cubic As1 O3 Pb1 (Fm-3m) | DFT (PBEsol) | V/N: 12 Å³/atom